## hydroxylated monoclinic HfO2(-111), with 2.3 terminal OH and 2.3 bridging OH per nm², band of the Hf-O stretch of OH bonded to two Hf (one mode per cell) at the reacting site after the step O-MoF5* + H2O → O-MoF4(OH)* + HF (earlier: MoF6 binds at O-H and loses F as HF), 1.3 nm² cell
rev-vdW-DF2 results
remark: not checked against measurements; other bonds also changed, which the equation doesn't show; the product may have lower forms; less sure, as it couples to atoms that were held
infrared intensity (per cell, field normal to the surface): 0.2 km/mol

## gas-phase ion-pair formation e⁻ + Si(nBu)F3 → Si(nBu)F2⁺ + F⁻ + e⁻
CCSD(T)//ωB97X-D3(BJ) results
remark: not checked against measurements
thermochemical threshold energy at 0 K: 10.75 eV

## amorphous In-Ga mixed oxide with a molar In-to-Ga ratio of 2:1, O atom (bonded to 2 In and 1 Ga; 3.87 Å from the defect) (the lower in coupling of 2 such) at interstitial H (charge +1; as a hydroxyl; nearest metals In at 2.5 Å, In at 2.6 Å, In at 2.7 Å, In at 2.7 Å and Ga at 3.2 Å)
HSE06 on r²SCAN geometries results
remark: such values missed their lab check; a learned potential made the glass; the sign means little, as η is near 1
quadrupole coupling C_Q of ¹⁷O: 4.60 MHz

## 3C-SiC (F-43m, cubic), interstitial nitrogen (N_i), net spin 0 μB at charge +1 and 1 μB at charge 0
HSE06 hybrid DFT results
remark: the spin is unsure; such values missed their lab check
emission width at 0 K (electron capture at charge +1): 0.47 eV
emission width at 0 K (hole capture at charge 0): 0.40 eV

## amorphous In-Zn mixed oxide with a molar In-to-Zn ratio of 5:1, O atom (bonded to 4 In; 3.41 Å from the defect) at interstitial H (charge -1; as a hydroxyl; nearest metals Zn at 2.5 Å, In at 2.6 Å, In at 2.6 Å, In at 2.7 Å and In at 3.1 Å)
HSE06 on r²SCAN geometries results
remark: such values missed their lab check; a learned potential made the glass; it may ionize in a larger cell; metals trap two of the electrons, and in HSE06 such forms are almost never as stable as charge +1; includes a lasting rearrangement of the glass
quadrupole coupling C_Q of ¹⁷O: -1.82 MHz

## a-Al2O3/a-SiO2 stack, added F atom (bonded to 1 Al at 1.74 Å; 0.4 Å into the amorphous SiO2 from the interface) at an O vacancy with added 2 F (charge 0; 0.2 Å into the amorphous Al2O3 from the interface) in a stack
PBEsol ΔSCF on HSE06 geometries results
remark: atoms' shifts narrowly missed their lab check; one small model of the interface
core-level F 1s binding energy (from the valence band maximum of amorphous Al2O3, calibrated to one measured line): 682.38 eV

## tetragonal titanium aluminum nitride (TiAlN2) (I41/amd, tetragonal), one B atom captured by the Al monovacancy, B next to 3 N, one Ti atom moved from its own site to a site of Al, including the vacancy's formation, B taken from B2H6 with release of H2, removed Al referred to the pure element
RPBE on rescaled r²SCAN geometries results
remark: not checked against measurements
solution energy (without zero-point energy): 2.33 eV
solution energy (with zero-point energy from r2SCAN): 2.04 eV

## α-Al2O3 (R-3c), Zn on Al's site next to Zn on Al's site, charge -1, spin 1/2, about C1 symmetry, nucleus: O with 3 Al at 1.82 to 1.93 Å and 1 Zn at 1.92 Å, 3.91 Å from the atom with the most spin
r²SCAN on HSE06 geometries results
remark: HSE06, which gave the structure, may spread the hole too far
quadrupole coupling eQVzz/h of ¹⁷O: 2.36 MHz
net spin on the atom (in its Voronoi cell): 0.059 electrons

## CdF2 in its bulk form (Fm-3m), etch reaction CdF2(s) + 2 HBr(g) → CdBr2(g) + 2 HF(g)
RPBE//r²SCAN+rVV10 results
remark: only r2SCAN+rVV10 has a lab check's verdict
overall reaction energy per atom removed: -0.49 eV

## addition reaction Rh(acac)(g) + H2S(g) → RhH(acac)(SH)(g), acac: acetylacetonate
ωB97M-V//ωB97X-D3(BJ) results
remark: this method missed its lab check on transition metals' reaction enthalpies; a ground state's spin is unsure
reaction enthalpy at 298 K: -129.1 kJ/mol
Gibbs energy of reaction at 100 °C and 1 bar: -68.1 kJ/mol
Gibbs energy of reaction at 200 °C and 1 bar: -51.4 kJ/mol
Gibbs energy of reaction at 300 °C and 1 bar: -34.9 kJ/mol
Gibbs energy of reaction at 400 °C and 1 bar: -18.5 kJ/mol

## ZrC (Fm-3m), B migration by the interstitial mechanism, under 1 bar each of B2H6 and H2, as if the solution stayed dilute and no compound formed
r²SCAN + harmonic transition-state theory results
remark: not checked against measurements
log10 of the permeability in atoms/(m s) (100 °C): -11.2
log10 of the permeability in atoms/(m s) (400 °C): 6.1
log10 of the permeability in atoms/(m s) (800 °C): 14.2

## amorphous In-Ga-Zn oxide (In:Ga:Zn = 2:1:3), O atom (neighbours Ga at 1.92 Å (which has 4 O), In at 2.19 Å (6 O), In at 2.21 Å (5 O), In at 2.43 Å (6 O); 2.69 Å from the defect) at an O vacancy (charge +2; the missing O was bonded to 3 In and 1 Zn; nearest metals In at 2.2 Å, Zn at 2.4 Å, In at 2.4 Å, In at 2.5 Å and Zn at 2.8 Å), 1 eV broadening, energy scale calibrated to ZnO's measured peak
LAK with a full core hole on r²SCAN geometries results
remark: such values missed their lab check; a learned potential made the glass
onset of the O K-edge absorption (where the cross-section reaches 0.25 Mb): 531.97 eV
centroid of the O K-edge absorption (over 528 to 548 eV): 538.12 eV
peak energy of the O K-edge absorption (1st of 2 peaks): 533.8 eV
peak energy of the O K-edge absorption (2nd of 2 peaks): 538.5 eV